First-principles data

holmium ruthenium boride HoRuB4 (Pbam) by DFT (r2SCAN) => intensity reflection coefficient at 450 nm 44 %, intensity reflection coefficient at 550 nm 42 %, intensity reflection coefficient at 633 nm 43 %, intensity reflection coefficient at 650 nm 43 %
thallium palladium protactinium sulfide TlPdPaS3 (Cmcm) by r2SCAN + spin-orbit coupling => spin-orbit-induced spin splitting in the valence band 0.00 meV, valence-band spin-splitting constant 0.00 eV Å, spin-splitting energy ΔE (CB) 0.00 meV, conduction-band spin-splitting coefficient α 0.00 eV Å